Calculated properties

We ran HSEsol on Ga5P3Se3 (Pmm2) and found that its bulk modulus B0 is 62 GPa.